compound  case  theory  remark  core-level C 1s binding energy (from the vacuum level of the adsorbate-free surface, calibrated to one measured line) [eV]
bare Ge(100) slab with p(2×2) dimer buckling  C atom (in CH3; bonded to 3 H, and to Ge of the surface; one of 2 alike) of the adsorbed product of the step AlMe2* → AlMe* + Me* (earlier: AlMe3 monomer dissociates at its bond to Me), coverage 0.78 per nm²  r2SCAN ΔSCF on r2SCAN+rVV10 geometries  its lab check passed, but had no case like this; the product may have lower forms  288.60